First-principles data

Q: What does r2SCAN meta-GGA give for half-Heusler CaAuBi?
A: The E_form is -0.81 eV per atom.

Q: What does r2SCAN+rVV10 give for Cs2CoMnF6 (I4/mmm)?
A: The E_form is -2.81 eV per atom.

Task: estimate the r2SCAN meta-GGA result for Hg11Te9 (P3m1).
Answer: E_form -0.16 eV per atom

Task: estimate the r2SCAN meta-GGA result for Nb2Co3Ni (P63/mmc) (ISPIN = 1).
Answer: E_form -0.02 eV per atom

Task: estimate the DFT (PBE) result for BaSrCrRuO6 (F-43m).
Answer: E_form -2.08 eV per atom

Task: estimate the r2SCAN meta-GGA result for LiPt (R-3m).
Answer: E_form -0.64 eV per atom

Q: What does r2SCAN meta-GGA give for KCuCdSe2 (I-4m2)?
A: The E_form is -0.77 eV per atom.

Task: estimate the r2SCAN+U result for K2MnPdF6 (P4/m).
Answer: E_form -2.59 eV per atom